wurtzite GaAs(10-10) slab, thickness t = 10.4 Å by PBE => ionization potential 4.9 eV; vs experiment: GaAs (F-43m): ionisation energy = 5.5 eV (sum of gap and electron affinity)
AlN (F-43m), (110) surface, 6.2 Å film by PBEsol+D3(BJ) => ionization potential 5.8 eV; vs experiment: AlN (P63mc): ionisation energy = 9.5 eV (air-exposed epitaxial film, unchanged after sputter and anneal, synchrotron ARUPS)